Lu3N2 in #166; DFT-LDA; density of states within about 0.2 eV of the Fermi energy: 0.550 states/eV per atom
K2TaNbO6 in #44, +2% (010) biaxial strain; r2SCAN meta-GGA (remark: without LO-TO splitting); highest Γ-point phonon frequency: 900 cm⁻¹
CdHgZn5S7 in #160; N12; calculated smallest valence-to-conduction band gap at the same k-point: 1.211 eV
Sr3Lu2Ag2O5Se2 in I4/mmm, on the lattice of Sr3Sc2Ag2O5Se2; HSE06 hybrid DFT; calculated E_gap: 2.4 eV